First-principles data

crystal & symmetry & system & functional & result \\
\hline
Co$_{6}$NiTa$_{2}$V$_{2}$ & P3m1, No. 156 & - & DFT (PBEsol) & N(E) within ~0.4 eV of E$_{F}$ 0.929 states/eV per atom \\
C$_{6}$HfMo$_{2}$Ta$_{4}$Zr & Pm, No. 6 & (010) in-plane biaxial strain of -0.75% & DFT (PBEsol) & N(E) within ~0.4 eV of E$_{F}$ 0.321 states/eV per atom; total energy per atom referenced to zero strain 2.470 meV per atom; ⟨σ$_{∥}$⟩ (tension positive) -4.250 GPa \\